Simulation summary

formula & symmetry & case & theory & remark & result & observed \\
\hline
zinc silicon diphosphide (ZnSiP2) & R3m, rhombohedral & (11-20) surface plane, 7.6 Å thick film & DFT (PBE) & doubtful: it includes the strain energy of another functional's geometry & specific surface energy 0.5 J/m² & - \\
ordered Sn0.375Si0.125Ge0.5 & P-43m, cubic & - & r2SCAN meta-GGA & - & density 5.245 g/cm³; average nearest-neighbor distance ⟨d_NN⟩ 2.523 Å; unit cell dimension a 5.978 Å; avg. distance from Si to its 4 NNs 2.456 Å; avg. distance from Sn to its 4 NNs 2.636 Å & - \\
PdNa2As2 & Cmcm, orthorhombic & - & HSE06@PBE & doubtful: the step to a band edge, which was taken from another method's bands, may not hold here & calculated band-gap energy 1.0 eV & - \\
Hg3Cd2ZnS3Te3 & Cm, monoclinic & - & r2SCAN meta-GGA & - & avg. distance from Cd to its 4 NNs 2.720 Å; avg. distance from Zn to its 4 NNs 2.544 Å & - \\
NaCl-type thallous bromide (110) & - & 4.6 Å thick film & DFT (PBEsol) & - & ionization potential (IP) 5.7 eV & - \\
ordered CoGe0.25Si0.75 & R3, rhombohedral & zinc at the cobalt position (next to 6 Co, 1 Ge and 6 Si), sublattice concentration 1/16 & DFT (PBE) & - & unit cell dimension a 6.363 Å; cell length c 7.892 Å; mean dopant-site bond length (CN = 13) 2.626 Å; change in average atomic volume 1.807 % & - \\
ordered GaP0.4As0.6 (100) & Imm2, orthorhombic & 5.9 Å thick film & WC & - & electron affinity χ 4.8 eV & - \\
LaNbN2Cl2 & R3m & sheet, 2 layers & PBE+D3(BJ) & - & calculated smallest valence-to-conduction band gap at the same k-point 1.532 eV & - \\
NiCoFe2 & Pmmm, orthorhombic & - & DFT (PBEsol) & - & mean atomic volume 11 Å^3/atom & - \\
ordered AlP0.5As0.5 (11-20) & R3m, rhombohedral & 7.9 Å thick film & DFT (PBEsol) & - & electron affinity χ 4.4 eV & - \\
Hg & P6/mmm & (11-20) surface, 14.0 Å film & DFT (PBEsol) & - & work function φ 4.3 eV & Hg (solid, R-3m): work function = 4.43 eV (polycrystal, 173 K) \\
V2Ti2CN (100) & C2/m, monoclinic & 10.2 Å thick film & DFT (PBEsol) & - & net spin moment 0.1 μB/atom & - \\
ordered W0.5Mo0.5 (010) & Cmmm, orthorhombic & 11.1 Å thick film & RPBE & - & density of states within about 0.2 eV of the Fermi energy 0.729 states/eV per atom & - \\
GaCu2Ba (11-20) & R-3m, rhombohedral & 8.7 Å thick film & DFT (PBEsol) & - & work function φ 3.1 eV & - \\
AgLiF2 & I-42d, tetragonal & - & DFT (PBE) & - & mean atomic volume 14 Å^3/atom & - \\
IrNiCoSi6 & Imm2, orthorhombic & - & r2SCAN meta-GGA & - & density of states within about 0.4 eV of the Fermi energy 0.237 states/eV per atom; formation energy referenced to the Immm phases of CoNi2Si6 and CoIr2Si6 -7.483 meV/atom & - \\
GaAl2P3 & Imm2 & (010) surface, 5.8 Å film & DFT (PBEsol) & - & specific surface energy 1.1 J/m² & - \\
HgTe & P3221 & Sb substituting for Te, under +2.25% of biaxial strain in the (0001) plane, 1 in 12 & DFT (PBEsol) & - & substitution energy 0.6 eV & - \\
Cs2PbGeIBr5 & I4mm & - & DFT (PBEsol) & - & highest Γ-point phonon frequency of the simulation cell 159.9 cm⁻¹ & - \\
B19 AuTi martensite (110) & - & 4.9 Å thick film & RPBE & - & work function φ 4.4 eV & - \\
ordered Hf0.5Ti0.5Si2 (010) & Amm2, orthorhombic & 7.2 Å thick film & MACE-MPA-0 (machine-learned potential) & - & specific surface energy 2.0 J/m² & - \\
Sn2Si4C5Ge & Pm, monoclinic & - & DFT (PBE) & - & density of states within about 0.4 eV of the Fermi energy 0.086 states/eV per atom & - \\
Al2B2N2AsP & Pmm2, orthorhombic & - & DFT-LDA & - & formation energy referenced to the P-6m2 phases of AlBNAs and AlBNP -4.570 meV/atom & - \\
MoRb4S4 & P-43m, cubic & - & DFT (PBE) & - & directionally averaged hole effective mass (harmonic mean) 2.420 mₑ; max. atomic spin moment m_s 1.394 μB & - \\